DFT results

ordered GeSe0.25S0.75 (P-1, #2), C_Ge, ordered alloy, Wyckoff 2i, site coordination 2 S + 1 Se, d_avg = 2.47 Å by r2SCAN+rVV10 → carbon Bader net charge at a total defect charge of +2 -0.56 e, carbon Bader net charge at a total defect charge of +1 -0.48 e, carbon Bader net charge at a total defect charge of 0 -0.58 e, carbon Bader net charge at a total defect charge of -1 -0.68 e, carbon Bader net charge at a total defect charge of -2 -0.77 e
ordered In0.25Al0.75P (P-43m, #215), C_Al, alloy with ordered site occupancies by r²SCAN → carbon Bader net charge at a total defect charge of +1 -1.04 e, carbon Bader net charge at a total defect charge of 0 -1.45 e, carbon Bader net charge at a total defect charge of -1 -1.70 e
zircon (ZrSiO4), C_Si by r²SCAN (remark: this charge state isn't settled) → carbon Bader net charge at a total defect charge of -2 0.94 e
α-Al2O3 (R-3c), C on Al's site by r²SCAN (remark: this charge state isn't settled) → carbon Bader net charge at a total defect charge of -1 0.77 e
magnesium oxide, C_O by r²SCAN → carbon Bader net charge at a total defect charge of +6 1.82 e
ordered ZnSe0.25S0.75 (P-43m, #215), C_S, alloy with ordered site occupancies by r²SCAN → carbon Bader net charge at a total defect charge of +3 -0.60 e, carbon Bader net charge at a total defect charge of 0 -1.03 e, carbon Bader net charge at a total defect charge of -1 -1.22 e, carbon Bader net charge at a total defect charge of -2 -1.39 e